the reaction of adsorbed cyclo[CH(O)CH2CHCHCHCHCH2CH] with adsorbed O to adsorbed cyclo[C(O)CH2CHCHCHCHCH2CH] and OH on Cu(111) was studied in r2SCAN+rVV10//rev-vdW-DF2 (remark: the same calculation in rev-vdW-DF2 missed its lab check), where its activation energy Ea (reference: reactants adsorbed separately) equals 1.57 eV. the reaction Al(CH3CH(CH2)CH3)3I* + TiI3* → Al(CH3CH(CH2)CH3)2I* + Ti(CH3CH(CH2)CH3)I3* on Al-terminated Al3Ti(110) was studied in r2SCAN+rVV10//rev-vdW-DF2 (remark: this method puts whole depositions too far uphill; may include the slab's own magnetism), where its ΔrE for separately adsorbed species equals -0.44 eV. Within PBE0-D3(BJ), the gas-phase reaction Ta(NEtMe)5 → Ta(NEtMe)4 + NEtMe is found to have a d(Ta-N) to the leaving ligand in the reactant of 2.040 Å, a total Wiberg-Mayer bond index to the leaving ligand of 0.92, a reciprocal of the compliance constant of the bond that breaks of 271 N/m, an atoms-in-molecules (AIM) charge on the leaving ligand in the reactant of -0.54 e and a vertical electronic dissociation energy (unrelaxed fragments) of 382 kJ/mol. One HF molecule in porous low-k organosilicate glass (SiCOH) with two methyl groups per three Si atoms (simulated as Si27C18O45H54) (diffusion bottleneck in a single cell, its center 2.59 Å from the closest atom of the guest-free glass, closest contact d(H–O) = 2.27 Å) was studied in r2SCAN+rVV10 (remark: the glass is a bond-switching model; a lower path may be missing), where its hop length d over the migration barrier equals 5.8 Å, its largest net host-atom displacement for the hop across the barrier equals 0.3 Å, its hopping barrier for that one jump from its shallower minimum, using coarser settings equals 0.17 eV and its single-hop migration barrier from the deeper site (coarser settings) equals 0.23 eV. the aqueous cleavage of the Si-C bond of Si(OH)3-C≡CH (a cluster model of a low-k film, as made or after a plasma) by HF2⁻ (extra explicit waters: 3, etchant: 1 M, mechanism: associative) was studied in ωB97M-V/C-PCM//B3LYP-D4 (remark: this method missed its lab check), where its Gibbs energy change ΔG for forming the prereaction complex from the separated reactants at 25 °C equals 2.3 kJ/mol, its Gibbs free energy of the first transition state (Si-F bond formation) relative to the separated reactants at 25 °C equals 44.1 kJ/mol, its relative Gibbs energy of intermediate 1 (adduct, 25 °C, separated reactants = 0) equals 21.4 kJ/mol, its Gibbs energy of the second transition state relative to the separated reactants (Si-C breaks, 25 °C) equals 58.3 kJ/mol, its ΔG(IM2) relative to isolated reactants (bond cleaved, new group on central atom, T = 25 °C) equals 31.0 kJ/mol and its G_rel of the 3rd TS (2 H transfers, T = 25 °C, separated reactants as reference) equals 38.2 kJ/mol. Ca-Zr co-doped h-BN-like GaN (12.5% Ca, 12.5% Zr of cation sites), constrained to be planar (zero pressure, one Ga36Ca6Zr6N48 SQS) was studied in PBEsol (remark: not checked against measurements), where its lattice constant a equals 3.453 Å and its cell parameter c equals 4.687 Å. one Pt dopant at a first-layer Mo lattice site of the Mo(110) slab was studied in RPBE on rescaled rev-vdW-DF2 geometries (remark: the same calculation in rev-vdW-DF2 missed its lab check on pure metals), where its substitution energy of Pt for Mo relative to bulk Pt and bulk Mo equals -0.97 eV and its segregation energy E_seg with respect to the same type of site at a depth of 4.4 Å (negative if this site is favoured) equals -1.31 eV. wurtzite AlN with Sc on 16.7% of the cation sites ((0001) film at +3% biaxial strain, one quasi-random Al40Sc8N48 cell) was studied in LDA (remark: not checked against measurements), where its lattice constant a equals 3.258 Å and its cell parameter c equals 4.786 Å. A Ga atom (bonded to 4 O; 2.75 Å from the defect) at interstitial H (charge -1; as a hydroxyl; nearest metals Ga at 2.4 Å, In at 2.4 Å, Ga at 2.6 Å, Ga at 2.7 Å and Ga at 3.3 Å) in a-In–Ga–Zn–O with cation ratio In:Ga:Zn = 1:4:1 was studied in HSE06 on r2SCAN geometries (remark: such values missed their lab check; a learned potential made the glass; metals trap two of the electrons, and in HSE06 such forms are almost never as stable as charge +1; includes a lasting rearrangement of the glass), where its nuclear quadrupole coupling constant C_Q of ⁷¹Ga equals -17.1 MHz. Within r2SCAN, the H–N complex (H_i–N_i) in monoclinic HfO2 in P2_1/c (charge-state-specific ground-state geometry) (remark: not checked against measurements) is found to have a P_min (q = +2, EF at VBM), lowest principal value of the elastic dipole tensor Pij (P > 0 for expansion) of 4.5 eV, an elastic dipole tensor, middle principal component, q = +2, EF at VBM, positive if the defect expands the lattice of 6.6 eV and a largest principal value of the elastic dipole tensor in charge state +2 with the Fermi level at the VBM (positive for lattice expansion) of 12.4 eV. Within transition-state theory on rev-vdW-DF2//r2SCAN+rVV10, the reaction O-[C3H9Si]* + TaCl5 → O-TaCl4* + [C3H9Si]Cl at a full inhibitor layer of (dimethylamino)trimethylsilane (bound by SiMe3(NMe2) + H* → SiC3H9* + C2H7N; 2.8 per nm²) on amorphous SiO2 with 4.1 OH/nm² (supercell area 1.45 nm², p_gas = 10 Pa) (remark: not checked against measurements; an unconfirmed saddle; one patch of a glass that a learned potential made; the slab has a lower form; with estimated vibrations) is found to have an Arrhenius activation energy at 400 °C, relative to the adsorbed state of 1.66 eV, a log k (base 10, k in s⁻¹) for the surface reaction from the adsorbed state at 400 °C of 2.0, a common logarithm of the rate coefficient for the reverse process (per second) at 400 °C of 4.4 and a log10 γ (γ = reaction probability per collision) at 400 °C of -12.2. Within LAK on r2SCAN geometries, an O atom (bonded to 2 In and 2 Zn; 2.88 Å from the defect) at interstitial H (charge -1; as H on metal; nearest metals Zn at 1.6 Å, In at 2.0 Å, Zn at 2.3 Å, Zn at 2.8 Å and In at 3.3 Å) in amorphous ternary oxide containing indium and zinc in a mole ratio of 1 to 2 (remark: such values missed their lab check; a learned potential made the glass; usually not the lowest form at this charge) is found to have a ¹⁷O C_Q of 3.79 MHz. Within HSE06 on r2SCAN geometries, a Ga atom (bonded to 4 O; 2.47 Å from the defect) at interstitial H (charge -1; as a hydroxyl; nearest metals Ga at 2.5 Å, Ga at 2.5 Å, Zn at 2.6 Å, Zn at 3.0 Å and In at 3.3 Å) in am-InGaZnO4 (remark: such values missed their lab check; a learned potential made the glass; it may ionize in a larger cell; metals trap two of the electrons, and in HSE06 such forms are almost never as stable as charge +1; includes a lasting rearrangement of the glass; the sign means little, as η is near 1) is found to have a nuclear quadrupole coupling constant C_Q of ⁷¹Ga of -27.2 MHz. Within PBE0-D3(BJ)//ωB97X-D3(BJ), the gas-phase dissociative electron attachment e⁻ + BCl2(OMe) → BCl2 + OCH3⁻ (remark: not checked against measurements) is found to have a thermochemical threshold at 0 K of 4.20 eV. Ni substituting for Zr (Ni_Zr) in t-ZrO2 was studied in DD-RSH-CAM, where its nearest-neighbour Ni–O distance, charge state +6 equals 1.84 Å, its Ni dopant offset from the lattice site at q = +6 equals 0.59 Å, its nearest-neighbour Ni–O distance, charge state +5 equals 1.88 Å, its Ni dopant offset from the lattice site at q = +5 equals 0.56 Å, its nearest-neighbour Ni–O distance, charge state +3 equals 1.88 Å and its Ni dopant offset from the lattice site at q = +3 equals 0.42 Å. the gas-phase ion-pair formation e⁻ + AlBr3(PMe3) → AlBr2(PMe3)⁺ + Br⁻ + e⁻ was studied in ωB97M-V//ωB97X-D3(BJ) (remark: not checked against measurements), where its thermochemical threshold at 0 K equals 6.87 eV. Within RPBE on rescaled r2SCAN geometries, a free-standing 3.13 nm thick (100) film of RuAl in Pm-3m (21 atomic layers, both faces Al-terminated) (remark: not checked against measurements) is found to have an energy per atom relative to the bulk crystal at 0 K (excess atoms referenced to Al metal) of 0.032 eV/atom and a nominal-area surface energy γ (0 K, excess atoms at the chemical potential of bulk Al metal) of 0.59 J/m². HfCl4 adsorbed on a full inhibitor layer of trichloro(propyl)silane (bound by Si(nPr)Cl3 + H* → SiC3H7Cl2* + HCl; 2.6 per nm²) on NH2/NH-terminated amorphous Si3N4 (4.3 NH2/nm², 4.3 NH/nm²) (in-plane cell area 1.16 nm²) was studied in transition-state theory on ωB97M-V//r2SCAN+rVV10 (remark: not checked against measurements; one patch of a glass that a learned potential made; the slab has a lower form; with estimated vibrations), where its Arrhenius activation energy for molecular desorption (250 °C) equals 0.78 eV, its base-10 logarithm of the rate constant for desorption of the intact molecule in s⁻¹ at 150 °C equals 9.5, its base-10 logarithm of the rate constant for desorption of the intact molecule in s⁻¹ at 250 °C equals 11.3 and its base-10 logarithm of the rate constant for desorption of the intact molecule in s⁻¹ at 350 °C equals 12.5. Within r2SCAN + harmonic transition-state theory, an undercoordinated Si atom with three O neighbours near the interface of 4H-SiC/SiO2 on the polar faces of the 4H-SiC (4.6 Å into the amorphous SiO2 from interface 1, the Si face, (0001), of 4H-SiC against SiO2, total charge 0, reaction: Si-H + HCl → Si-Cl + H2) (remark: one path at one site in one model; the products have a lower arrangement; only H's modes are counted; no tunnelling; not checked against measurements) is found to have a reverse H/D kinetic isotope effect at 125 °C of 1.7 and a reverse H/D kinetic isotope effect at 400 °C of 1.8. Within PBEsol on HSE06 geometries, the H–H complex (H_i–H_i) in 4H-SiC (spin-1/2 defect in the -1 charge state, near-C1 symmetry, 4H host) (remark: this charge is never the stable one) is found to have a net unpaired spin on all carbon atoms combined of 0.38 electrons, a net unpaired spin on all hydrogen atoms combined of 0.40 electrons and a net unpaired spin on all silicon atoms combined of 0.22 electrons. Within PBEsol, Pd5AgP in P4/mmm (remark: not checked against measurements) is found to have a ρλ along the a axis at constant λ of 11.5 ×10⁻¹⁶ Ω m², a (ρ₀λ)_c, constant mean free path of 13.1 ×10⁻¹⁶ Ω m² and a direction-averaged ρ₀λ product (constant mean free path approximation) of 12.0 ×10⁻¹⁶ Ω m². Within B2GP-PLYP-D3(BJ)//ωB97X-D3(BJ), the gas-phase dissociative ionization e⁻ + SiH3(SMe) → SiH2(SMe)⁺ + H + 2 e⁻ (remark: not checked against measurements) is found to have a thermochemical threshold at 0 K of 10.60 eV. wurtzite AlN with Mg and Zr substituting for 12.5% and 12.5% of all cations, respectively, and occupying entire [0001] cation columns (no external stress, supercell composition Al36Mg6Zr6N48) was studied in PBEsol, where its stiffened longitudinal acoustic velocity along c equals 9.16 km s⁻¹. Within ωB97X-D3(BJ), gaseous SeCl4 (name: selenium tetrachloride) is found to have a shortest centre–ligand Se–Cl bond distance of 2.122 Å, a maximum Se–Cl distance (central atom to ligand) of 2.303 Å, a minimum Cl-Se-Cl angle of 90 degrees and a maximum Cl-Se-Cl angle of 180 degrees.